DFT results

According to LDA on r2SCAN+rVV10 geometries, an unsupported 6-cation-layer (111) slab cleaved from ferroelectric o-ZrO2 (Pca21) (polar axis c, with 1 × (OH⁻ added on the positive face and H⁺ added on the negative face), doped with 2 Y for Zr and 1 O vacancy per 46 Å² cell, dopants in the outermost cation layer at the polarization's negative face) (remark: not checked against measurements; includes a lasting rearrangement of the host; sensitive to the arrangement of H) has a change on doping in the vacuum-level step (polarization's positive face minus polarization's negative face) of 0.67 eV.